cadmium diphosphate [P-1], neutral point defect V_O (site 5 of 7), 44-atom supercell, elemental reference states | r²SCAN+D3(BJ)-ATM | formation energy E_f 4.6 eV
Al2FeMn(110) surface [Fm-3m], 8.2 Å thin film | optPBE-vdW | theoretical bandgap 0.0 eV
CSi2Ge [Pmn21] | DFT (PBEsol) | formation enthalpy 0.2 eV per atom
SnTi2Mg [P4/mmm], point defect Au_Mg, site fraction 1/8 | WC (remark: doubtful: it includes the strain energy of another functional's geometry) | substitution energy -0.7 eV
Mg2SrAs2(10-11) surface [P-3m1], 10.1 Å thin film | BEEF-vdW | conduction band minimum below the vacuum level 2.7 eV
Ta2Se [P4/nmm], point defect Na_Ta (13-fold site), site fraction 1/16 | r²SCAN+rVV10 | lattice parameter a 3.385 Å | c lattice constant 10.01 Å | mean dopant–neighbour distance over the 13 closest atoms 3.069 Å | ΔV_atom/V_atom 1.257 %
RuLa5Te4 [I4/m] | DFT (PBEsol) | C33 118.7 GPa | C44 16.39 GPa | isotropic Poisson ratio (VRH) 0.284 | longitudinal wave velocity of the polycrystalline aggregate 3.652 km s⁻¹ | polycrystalline transverse sound velocity 2.004 km s⁻¹ | Debye characteristic temperature from elastic data 210.3 K
InTi2N MAX phase, point defect Nb_In, site fraction 1/8 | optB86b-vdW | mean density of states in a window of roughly ±0.4 eV centred on E_F 0.599 states/eV per atom